r²SCAN+rVV10 with HSE06 band edges run on Bi2AgSe3Cl in P2_1/m, #11, Cl vacancy (V_Cl), in the growth that favours it most finished: formation energy with Fermi level in mid gap = 0.66 eV